Computed values

| compound | case | method | remark | work function (WF) of the surface with the adsorbed species [eV] |
|---|---|---|---|---|
| pristine Mo(110) | reacted MoCl5 (split into ClMo (on Mo) and 4 × Cl (on Mo)), θ = 0.89 nm⁻² | r²SCAN on r²SCAN+rVV10 geometries | other products may be lower | 5.12 |
| pristine W(110) | intact adsorbed BCl3, θ = 0.88 nm⁻² | r²SCAN on r²SCAN+rVV10 geometries | at best metastable, as a reacted form is lower | 4.55 |
| pristine Rh(111) | intact adsorbed SiH(NMe2)3, θ = 1.01 nm⁻² | r²SCAN on r²SCAN+rVV10 geometries | partly dissociated, with a bond stretched by over 18%; at best metastable, as a reacted form is lower | 3.80 |
| Ru(0001) fully covered with fcc-site H | reacted Sn(NMe2)4 (split into C6H18N3Sn (on Ru) and C2H7N (with H from the slab, with no bond to the surface)), θ = 0.99 nm⁻² | r²SCAN on r²SCAN+rVV10 geometries | other products may be lower | 4.09 |